Computed values

compound	system	method	formed Si-C bond length in the final state (FS) [Å]	formed H-Si bond length in the final state (FS) [Å]
clean silicon (001) surface with a 2×1 reconstruction	reaction Si2H6(g) → Si2H5* + H* (dissociative adsorption; Si2H5 goes to the C atom and H to the Si atom) at the two atoms of one dimer (bare Si and bare C), 2.36 nm² cell	r2SCAN+rVV10	1.89	1.49